## hexagonal MnNiP (space group P6̄2m, #189)
LAK results
density of states N(E) averaged over approximately E_F ± 0.2 eV: 0.497 states/eV per atom
degree of spin polarisation around E_F: -15.63 %
largest local spin magnetic moment μ_spin: 3.438 Bohr magnetons

## rhombohedral GaPb (space group R3̄m, #166)
optB86b-vdW results
density of states N(E) averaged over approximately E_F ± 0.2 eV: 0.451 states/eV per atom
average band velocity magnitude at E_F: 11.96 10⁵ m/s